{"formula": "In3Ga2AlP6", "sg": "C222", "xc": "mBEEF", "direction-averaged hole mass m_h (harmonic mean) [m_e]": 0.245}